Computed values

| crystal | space group | system | theory | remark | result |
|---|---|---|---|---|---|
| cubic Ca4CdAg3 | Im-3m | - | DFT (LDA) | doubtful: it includes the strain energy of another functional's geometry | formation energy per atom -0.30 eV atom⁻¹ |
| hexagonal Mg4IrNiIn2 | P-6m2 | manganese on the magnesium site (Mn_Mg) (next to 3 In, 3 Ir, 4 Mg and 1 Ni), 1 in 16 | DFT-r2SCAN | - | substitutional energy 0.19 eV |
| tetragonal Sc2Pd8Te | P4/mmm | neutral hydrogen interstitial (H_i), 33-atom cell | DFT-PBEsol | - | mean density of states in a window of roughly ±0.4 eV centred on E_F 0.271 states/eV per atom |
| monoclinic ordered Hf0.375Zr0.5Ti0.125N | Cm | - | DFT (LDA) | - | mean density of states in a window of roughly ±0.4 eV centred on E_F 0.335 states/eV per atom |
| tetragonal Ir | I4/mmm | arsenic on a lattice site (As_Ir), 1 in 36 | DFT (LDA) | - | mean density of states in a window of roughly ±0.4 eV centred on E_F 0.974 states/eV per atom |
| trigonal Ti3Pd4In2 | P-3m1 | (10-10) facet, 15.4 Å film | DFT-r2SCAN | - | workfunction 4.23 eV |
| Au4Ag3In2 | - | slab model of the (001) surface, about 8 Å thick (on the ordered crystal's own axes), with Ni for the outermost Ag | DFT-PBEsol | - | nearest-neighbor distance averaged over all atoms 2.553 angstrom; thickness excluding van der Waals radii 6.136 angstrom; d_NN between a substituted site and the rest of the film 2.504 angstrom |
| orthorhombic NaH3O2 | Pbca | ultrathin sheet, 1 layer | rVV10 | - | cleavage energy 0.39 J/m2 |